Calculated properties

crystal, space group, case, method, remark, result
RuCuAl4, P4/mmm, "(101) facet, 10.0 Å thin film", PBEsol, -, mean nearest-neighbour (NN) spacing 2.468 Å; geometric slab thickness excluding atomic radii 7.991 Å; minimum nearest-neighbour distance 2.419 Å
Au4Hf2ZrSn4, I-42m, "neutral Zr-on-Sn antisite (site 1 of 2), 33-atom cell", r2SCAN, -, mean outward displacement of first-shell atoms from the defect site -0.096 Å; maximum displacement of a host atom from its unrelaxed position 0.137 Å
3R-CaGe2, R-3m, "(11-20) surface, 9.9 Å film", PBEsol, -, DOS within ~0.2 eV of EF 0.552 states/eV per atom
OsGa2, Fddd, "(001) surface, 8.7 Å film", r2SCAN, -, vacuum work function 4.57 eV
Ca4Cu, Pm-3m, "palladium dopant on a copper site, site fraction 1/8", PET-OMAD-S (machine-learned potential), -, substitutional energy -1.43 eV
YLuCu2C2, Fmmm, -, vdW-DF, doubtful: it includes the strain energy of another functional's geometry, formation energy referenced to the P42/mmc phases of YCuC and LuCuC 1.355 meV per atom
2H-MoS2, P6_3/mmc, "platinum dopant on a molybdenum site, site fraction 1/8", r2SCAN, -, computed largest Eg near the Fermi energy 0.363 eV; computed energy gap between occupied and unoccupied states 0.363 eV
Mg2NiGa3, Cmcm, "(010) facet, 12.7 Å thin film", HSE12, -, computed band gap 0.00 eV
In2HfSe3, P2_1/m, "freestanding sheet, 1L", HISS+SOC, -, ionisation energy 4.61 eV
VGa3, I4/mmm, "(100) surface, 3.7 Å film", r2SCAN, -, DOS within ~0.2 eV of EF 0.643 states/eV per atom; largest atomic spin magnetic moment 2.476 μB
MgLa2GeO6, R-3, "Cr substituting for Ge, 1 in 4", PBEsol, -, substitutional energy -0.18 eV
TaNb2, Cmmm, "(010) surface, 20.8 Å film", HSE06, -, DOS within ~0.2 eV of EF 1.123 states/eV per atom
Pb6Sn2Se3Te5, Amm2, "neutral lead self-interstitial, 32-atom simulation cell", HSEsol, -, computed energy gap between occupied and unoccupied states 0.000 eV
wurtzite-derived MgGeN2, -, "arsenic dopant on a nitrogen site (site 2 of 2), site fraction 1/16", r2SCAN, -, substitutional energy 2.81 eV
Pd3V2S8, -, "phosphorus dopant on a sulfur site (3-fold site) in a sheet, 12.5% P-doped", PBEsol, "doubtful: the cells may differ in a second way, such as a distortion that only some of them made, so their differences needn't come from the stated change", average distance from the dopant site to its 3 nearest neighbors 2.309 Å
K4AgCl5, I4, "(100) surface, 4.8 Å film", PBEsol+D3, -, E_vac − E_CBM 1.74 eV
cotunnite-type CaF2, -, "neutral nitrogen at an interstitial site, Ca-rich environment, 48 atoms per supercell", GAM, doubtful: it includes the strain energy of another functional's geometry, E_f 7.01 eV
BaAg2Al, -, "(11-20)-oriented slab, around 11 Å in thickness, indices relative to the ordered structure's axes", r2SCAN, -, vacuum work function 3.22 eV
La5AgIn4, P4/mmm, "(110) facet, 5.2 Å thin film", PBEsol, -, vacuum work function 2.82 eV
Pd5CdP, P4/mmm, "selenium dopant on a phosphorus site, site fraction 1/4", r2SCAN, -, lattice parameter a 3.962 Å; lattice constant c 7.005 Å; average distance from the dopant site to its 8 nearest neighbors 2.499 Å; change in average atomic volume 1.462 %
Nb14WFe, P4/mmm, "neutral vacancy on the niobium sublattice (site 2 of 5), 32-atom supercell, referenced to the pure elements", vdW-DF3-opt1, doubtful: it includes the strain energy of another functional's geometry, E_f 2.43 eV
Ta4NbIr5, P4/mmm, -, r2SCAN, -, DOS within ~0.2 eV of EF 0.749 states/eV per atom
Y2AgSe, Cmcm, "(001) facet, 6.2 Å thin film", MS-PBEl, -, vacuum work function 2.86 eV
MgPd2Ag, P4/mmm, "lithium dopant on a palladium site, site fraction 1/16", LDA, "doubtful: the average over energy may be far from the value at the Fermi level itself, and can even change the other way", DOS within ~0.4 eV of EF 0.323 states/eV per atom